DFT results

The (001) surface plane of BaCo8RuSi4 (space group I4/mcm) was studied in DFT-r2SCAN, where its surface energy σ equals 1.71 J m⁻².
The (100) surface plane of Sc5Co2Pd4Sn2Sb3 (space group I-4m2) was studied in DFT-r2SCAN, where its surface energy σ equals 1.39 J m⁻².
The (111) surface plane of CoNiB (space group Fmmm) was studied in DFT-r2SCAN, where its surface energy σ equals 2.67 J m⁻².
Within DFT-PBEsol, the (0001) surface of TiMnRu2Si2 (space group P-3m1) (no spin) is found to have a surface energy σ of 2.55 J m⁻².
Within DFT-r2SCAN, the (100) surface plane of PtBe2B2 (space group Aea2) is found to have a surface energy σ of 1.94 J m⁻².
The (11-1) surface of Ni4B3 (space group C2/c) (no spin) was studied in DFT-r2SCAN, where its surface energy σ equals 2.13 J m⁻².
Within DFT-r2SCAN, the (001) surface of ScTi4Mn2 (space group I4/mmm) is found to have a surface energy σ of 1.88 J m⁻².
The (10-10) surface plane of ReB2-type manganese diboride (space group P63/mmc) was studied in DFT-r2SCAN, where its surface energy σ equals 2.80 J m⁻².